{"compound": "Tb2OSeF2", "space_group": "P63/m", "method": "DFT (r2SCAN)", "mean on-site interatomic force constant (IFC) for Tb [N/m]": 201, "mean on-site interatomic force constant (IFC) for O [N/m]": 183, "mean on-site interatomic force constant (IFC) for Se [N/m]": 111, "mean on-site interatomic force constant (IFC) for F [N/m]": 103}
{"compound": "Cu2BiNaF8", "space_group": "I422", "method": "DFT (r2SCAN)", "mean on-site interatomic force constant (IFC) for Na [N/m]": 44, "mean on-site interatomic force constant (IFC) for Bi [N/m]": 208, "mean on-site interatomic force constant (IFC) for Cu [N/m]": 255, "mean on-site interatomic force constant (IFC) for F [N/m]": 104}